DFT results

| compound | system | method | remark | core-level O 1s binding-energy shift (relative to O bonded to C in gaseous CCTBA) [eV] |
|---|---|---|---|---|
| clean a-InGaZnO$_{4}$ slab | O atom (bonded to C, and to Zn of the surface) of intact adsorbed dicobalt hexacarbonyl tert-butylacetylene, θ = 0.86 nm⁻² | PBEsol ΔSCF on r2SCAN+rVV10 geometries | not checked against measurements; one small patch, and a learned potential made the glass | 0.04 |